Computed values

InGaZnO4 quenched into the amorphous state at 3 K ps⁻¹, Zn atom (bonded to 4 O; 3.57 Å from the defect) at an O vacancy (charge 0; the missing O was bonded to 1 Ga and 3 Zn; nearest metals Ga at 1.6 Å, Zn at 1.8 Å, Zn at 1.8 Å, Zn at 3.1 Å and Ga at 3.4 Å)
functional: r²SCAN
remark: such values missed their lab check; a learned potential made the glass; the sign means little, as η is near 1
QCC C_Q for Zn-67: 14.5 MHz
asymmetry parameter η of the electric field gradient tensor: 0.97

amorphous In-Ga-Zn-O (In:Ga:Zn = 1:4:1), Zn atom (bonded to 4 O; 2.61 Å from the defect) at an O vacancy holding two H (charge +2; as one H on metal and a hydroxyl; the missing O was bonded to 3 Ga; nearest metals Ga at 1.8 Å, Ga at 2.4 Å, Ga at 2.8 Å, Ga at 2.9 Å and Ga at 3.1 Å)
functional: r²SCAN
remark: such values missed their lab check; a learned potential made the glass; the sign means little, as η is near 1
QCC C_Q for Zn-67: 16.4 MHz
asymmetry parameter η of the electric field gradient tensor: 0.90